First-principles data

La2Zn2O5 [Pnma], La_Zn, site 4c at 0.04 0.25 0.95
functional: DD-RSH-CAM
transition level above valence band (+1/0): 4.00 eV
transition level below conduction band (+1/0): 0.72 eV
transition level above valence band (0/-1): 4.59 eV
transition level below conduction band (0/-1): 0.12 eV

Pd5AuSi [P4/mmm]
functional: r2SCAN
volume: 15 Å³/atom

ZnInGaO4 [Cmcm], (001) surface, ending in half a plane of InO2 over ZnGaO2, from the bulk band edges
functional: r2SCAN
electron affinity: 4.5 eV

SmMg2H7 [P41212], (1 0 1) face, terminated by H over 2 H, from the bulk band edges
functional: HSE06
remark: 4f levels left out
electron affinity: 2.8 eV

Ba2Sn3O8 [C2/m], (3 1 -1) face, terminated by O over O and Sn, from the bulk band edges
functional: HSE06
electron affinity: 3.0 eV

alpha-quartz SiO2 [P3221], S on O's site next to interstitial H
functional: HSE06
remark: the host may rearrange around S_O–H_i(+2); S_O(+2) may not be converged; the host may rearrange around S_O(+2)
binding energy (positive if they attract) (Fermi level at the valence band's top): -1.07 eV

wurtzite-derived ZnSiN2, V_Si
functional: r²SCAN with HSE06 band edges
remark: further charges may be stable
transition level above valence band (+4/+3): 0.71 eV
transition level below conduction band (+4/+3): 4.14 eV
transition level above valence band (+3/+2): 1.11 eV
transition level below conduction band (+3/+2): 3.74 eV
transition level above valence band (+2/+1): 1.73 eV
transition level below conduction band (+2/+1): 3.12 eV

C49 TiSi2 [Cmcm], dilute Fe solute
functional: r2SCAN
remark: it replaces Si; with a chemical potential of -0.05 eV for the replaced atom
heat of solution from its element: 0.44 eV

(Ni0.75Fe0.25)2GeO4 [Fd-3m], configurationally random alloy
functional: r²SCAN+U
mean sizes of spin moments in atomic spheres (Fe): 3.47 μB
mean sizes of spin moments in atomic spheres (Ni): 1.70 μB
mean sizes of spin moments in atomic spheres (O): 0.07 μB

AgZnInSe3 [Cm], V_Ag, in the growth that favours it most
functional: r²SCAN+rVV10 with HSE06 band edges
remark: further charges may be stable
formation energy with Fermi level in mid gap: 0.30 eV

KSb [P21/c], self-trapped hole (STH)
functional: r²SCAN+rVV10
remark: no self-trapped carrier was found
trapping energy: 0.00 eV

Cu2In2SeS3 [C2], (1 1 0) face, terminated by Se over In, from the bulk band edges
functional: r2SCAN
electron affinity: 4.8 eV

BaAgSeF [P4/nmm], Se on F's site
functional: r²SCAN with HSE06 band edges
remark: further charges may be stable
unpaired electrons (charge 0): 1
unpaired electrons (charge -1): 0.00

Rb2Ni(H2P2O7)2·2H2O [P-1], (010) surface, ending in half a plane of O over H and O, from the bulk band edges
functional: HSE06
electron affinity: 2.1 eV

La3FeSiS7 [P63], (11-20) face, terminated by La over La and S
functional: r2SCAN
outer atoms move out from slab middle (La): -0.24 Å

Al2TeSe2 [I41md], (110) surface, ending in half a plane of Se over Al, from the bulk band edges
functional: r²SCAN+rVV10
electron affinity: 2.9 eV

hexagonal BN, Be_B–B_N
functional: r2SCAN
remark: B_N–Be_B(+1) may not be converged
transition level above valence band (+1/0): 1.27 eV

Sr4PtZr3O12 [P-1], (0 1 0) face, terminated by O over O and SrO, from the bulk band edges
functional: r2SCAN
electron affinity: 3.6 eV

Cd0.625Ti0.375S [P63mc], random alloy
functional: r²SCAN+rVV10
remark: The cell didn't keep the structure that is given, since its atoms moved up to 1.2 Å from their sites, so its values are those of a distorted form
mean sizes of spin moments in atomic spheres (Ti): 1.03 μB

β-Si3N4 [P63/m], S_N, site 2c at 1/3 2/3 0.25
functional: r²SCAN with HSE06 band edges
transition level above valence band (+1/-1): 3.95 eV
transition level below conduction band (+1/-1): 1.82 eV

MgZn2(AsO4)2 [P21/c], self-trapped electron
functional: r2SCAN
trapping energy: 0.05 eV
level below conduction band: 2.26 eV
distortion energy: 2.21 eV

CaMoO3 [P21/c], (0 1 0) face, terminated by 2 O over O
functional: r²SCAN+U
surface energy: 1.4 J/m2

rock salt PbTe, I_Te, in the growth that favours it most
functional: r²SCAN+rVV10 with HSE06 band edges
formation energy with Fermi level at valence band top (charge +1): -0.64 eV
formation energy with Fermi level at valence band top (charge 0): 0.51 eV

Na2CuAs [Cmcm], (1 0 0) face, terminated by Na over CuAs
functional: r2SCAN
outer atoms move out from slab middle (Na): -0.15 Å